Task: estimate the scalar-relativistic MP2 result for a pair of neutral H and Mn atoms in vacuum (lowest electronic state found, classical scattering by the repulsive part of the potential, by centre-of-mass energy) (remark: not checked against measurements; less sure, as one determinant describes the pair poorly).
Answer: MTCS at 100 eV 0.765 Å², MTCS at 300 eV 0.353 Å², MTCS at 1000 eV 0.119 Å² and MTCS at 3000 eV 0.0335 Å²

Task: estimate the scalar-relativistic r2SCAN result for an isolated pair of neutral F and Ne atoms (lowest electronic state found, relative to the separate atoms) (remark: not checked against measurements).
Answer: interaction potential at an internuclear distance of 1.3 Å 5.747 eV, interaction potential at an internuclear distance of 1.4 Å 3.474 eV, interaction potential at an internuclear distance of 1.5 Å 2.078 eV, interaction potential at an internuclear distance of 1.6 Å 1.226 eV, interaction potential at an internuclear distance of 1.8 Å 0.401 eV and interaction potential at an internuclear distance of 2 Å 0.108 eV

Task: estimate the RPBE//r2SCAN+rVV10 result for the reaction Si2H6(g) + H* → Si2H5* + H2(g) (exchange with a surface group; the molecule's Si atom gives one of its own H atoms to the leaving group, and takes the surface's) at a surface Si atom on H-covered Si(001)-2×1 (2.36 nm² cell) (remark: not checked against measurements).
Answer: activation energy from the adsorbed state 1.91 eV, apparent activation energy (TS relative to the separated reactants) 2.30 eV, activation energy of the reverse reaction starting from the adsorbed products 2.05 eV and effective energy barrier including the desorption step (largest climb from any state to any later state) 2.30 eV

Task: estimate the ωB97M-V//r2SCAN+rVV10 result for the ligand transfer O* + NbCl5 → O-NbCl4* + Cl*, which hands Cl to a top In atom (originally bonded to 5 O) on bare (111) facet of bixbyite-structured In2O3 (1.78 nm² cell) (remark: not checked against measurements; other bonds change too).
Answer: ΔE_rxn (separated reactants → product) -4.28 eV and reaction energy relative to the separated reactants, at the most favorable site found -3.80 eV

Task: estimate the harmonic transition-state theory on r2SCAN+rVV10//rev-vdW-DF2 result for the reaction PhEt* + O* → cyclo[C(CHCH3)CHCHCHCHCH]* + OH* on Mo(110) (PhEt: ethylbenzene) (remark: the same calculation in rev-vdW-DF2 missed its lab check on barriers).
Answer: log10 of the forward rate constant in s⁻¹ at 200 °C, per site at unit coverages 0.3, log10 of the forward rate constant in s⁻¹ at 300 °C, per site at unit coverages 2.4, log10 of the forward rate constant in s⁻¹ at 400 °C, per site at unit coverages 3.8 and log10 of the reverse rate constant in s⁻¹ at 300 °C, per site at unit coverages 5.6

Q: What does scalar-relativistic Hartree-Fock give for a pair of neutral P and Kr atoms in vacuum (lowest electronic state found, classical scattering by the repulsive part of the potential, by centre-of-mass energy) (remark: not checked against measurements)?
A: The MTCS at 100 eV is 4.03 Å², the MTCS at 300 eV is 2.27 Å², the MTCS at 1000 eV is 1.08 Å² and the MTCS at 3000 eV is 0.504 Å².

Task: estimate the LAK ΔSCF on r2SCAN geometries result for an In atom (with a share of the trapped electrons; neighbours O at 2.16, 2.17 and 2.38 Å; nearest metal Zn at 2.71 Å; 5.19 Å from the defect) at interstitial H (charge -1; as a hydroxyl; nearest metals In at 2.5 Å, In at 2.7 Å, Zn at 2.8 Å, Zn at 2.8 Å and In at 2.9 Å) in a-In–Ga–Zn–O with cation ratio In:Ga:Zn = 2:1:1 (remark: not checked against measurements; a learned potential made the glass; the structure isn't a minimum in HSE06; metals trap two of the electrons, and in HSE06 such forms are almost never as stable as charge +1; includes a lasting rearrangement of the glass; without the cell's charged background, about 0.2 eV higher per unit of positive charge).
Answer: In 3d BE shift vs. mean In BE of the defect-free film -0.31 eV

Q: What does optB88-vdW//r2SCAN+rVV10 give for tetrakis(dimethylamido)molybdenum adsorbed on a full inhibitor layer of acetylacetone (enol) (bound by Hacac → C5H7O2* + ½ H2; 3.4 per nm²) on bare (100) face of TiN (1.78 nm² cell) (remark: not checked against measurements; its electronic state is in doubt)?
A: The molecular adsorption energy, E(surface + molecule) − E(surface) − E(molecule) is -0.75 eV.

Task: estimate the RPBE result for an ordered alloy with gallium at a site fraction x = 1/8 on the aluminum sublattice of aluminium nitride (P63mc) (wurtzite structure, neutral Al7GaN8 cell of symmetry P3m1, in tension along [0001], other stresses relaxed) (remark: not checked against measurements; earlier instabilities weren't tested).
Answer: ideal tensile strength σ_ideal at the first Cauchy stress maximum 33.9 GPa, nominal tensile strain at the stress maximum 15 % and relative change in theoretical tensile strength σ_th vs. the pure host -4.7 %

Q: What does transition-state theory on rev-vdW-DF2//r2SCAN+rVV10 give for the reaction HfCp(NMe2)3 → Hf(C5H5)(NMe2)2* + NMe2* (HfCp(NMe2)3 = (cyclopentadienyl)tris(dimethylamido)hafnium) at a full inhibitor layer of pyridine (bound by pyridine → C5H4N* + ½ H2; 4.7 per nm²), less one molecule per cell, on bare Cu(111) (1.48 nm² cell, gas at 10 Pa) (remark: not checked against measurements; from a constrained structure, not a true saddle; with estimated vibrations)?
A: The log k (base 10, k in s⁻¹) for the surface reaction from the adsorbed state at 250 °C is -19.4.

Task: estimate the r2SCAN+rVV10 result for the band of the Si-O stretch of OH bonded to Si (mixed with the motion of the slab's own bonds; the higher in wavenumber of 2 such; 3 modes per cell) on a-Si2N2O surface model with a mixed termination of NH2 at 1.7/nm², OH at 3.4/nm² and NH at 3.4/nm² (1.2 nm² cell) (remark: not checked against measurements; one small patch, and a learned potential made the glass).
Answer: IR band intensity per simulation cell (electric field along the surface normal) 170 km/mol

Q: What does DFT-PBEsol give for polar orthorhombic (Pca21) Hf0.75Zr0.25O2 (stress-free, one quasi-random Hf24Zr8O64 cell) (remark: not checked against measurements)?
A: The direction-averaged optical permittivity is 5.23.

Task: estimate the LAK on r2SCAN geometries result for F-doped SnO2 (P42/mnm, 1.56% of O sites substituted, 8.6×10²⁰ cm⁻³) (periodic array of neutral dopants, at the undoped r2SCAN lattice, no spin-orbit coupling) (remark: not checked against measurements).
Answer: Fermi level position above the CBM (pristine host, same electron density, compensating jellium) 1.076 eV

Q: What does DFT-PBEsol give for wz-GaN:Zn,W with 12.5% Zn and 4.17% W as percentages of all cation sites (stress-free, one quasi-random Ga40Zn6W2N48 cell) (remark: the same calculation in r2SCAN+rVV10 missed its lab check)?
A: The ε_xx^∞ (x ⊥ c) is 6.47 and the electronic contribution-only relative permittivity ε_∞,33, 3 ∥ c is 6.81.

Q: What does optB88-vdW//rev-vdW-DF2 give for CH2C(O)CHCC(CC)CC* → CH2C(O)CHCC(C)CC* + C* on Ru(10-11) (remark: the same calculation in rev-vdW-DF2 missed its lab check)?
A: The activation energy from the adsorbed reactant is 1.05 eV.

Q: What does PBEsol on HSE06 geometries give for Ti on Hf's site (charge -1; spin moment 1 μB; at the interface; nearest its centre are Ti at 0.0 Å, O at 1.9 Å and O at 2.0 Å) in a stack of amorphous HfO2 on an amorphous SiO2 substrate (remark: atoms' shifts narrowly missed their lab check; one small model of the interface; includes a wider rearrangement of the stack)?
A: The initial-state shift in the 2p binding energy of one silicon atom caused by the defect centered 3.0 Å away is -0.34 eV, the initial-state shift in the 4f binding energy of one hafnium atom caused by the defect centered 3.1 Å away is -0.02 eV, the initial-state shift in the 1s binding energy of one oxygen atom caused by the defect centered 3.2 Å away is -0.10 eV, the initial-state shift in the 4f binding energy of one hafnium atom caused by the defect centered 3.3 Å away is -0.19 eV, the initial-state shift in the 2p binding energy of one silicon atom caused by the defect centered 3.3 Å away is -0.13 eV and the change in Si 2p binding energy on introducing the defect (initial-state model, 2-atom average at 3.4 Å from the defect centre) is -0.12 eV.